DFT results

Sr₂CdH₆ (I4/mmm); DFT (PBEsol); formation energy from the elements: -0.35 eV per atom
MgZnHg₂Te₄ (I-42m); optB88-vdW; computed smallest direct gap: 0.364 eV